crystal; space group; theory; elastic stiffness coefficient c44 [GPa]; VRH Poisson's ratio; calculated Vickers hardness (empirical relation) [GPa]; longitudinal acoustic velocity (polycrystalline average) [km s⁻¹]; polycrystalline transverse sound velocity [km s⁻¹]; Debye temperature from elastic constants [K]
InGa3P4; P3m1; PET-OMat-S (machine-learned potential); 35.44; 0.250; 6.271; 5.458; 3.152; 370.5